r2SCAN gives monoclinic Rb$_2$YSbTe$_4$ (space group P2/m) (remark: doubtful) a hole eff. mass (directional harmonic avg.) of 0.432 mₑ.
LDA predicts that trigonal Ca$_2$GeTe$_3$ (space group P-3m1) (remark: doubtful) has a hole eff. mass (directional harmonic avg.) of 0.986 mₑ.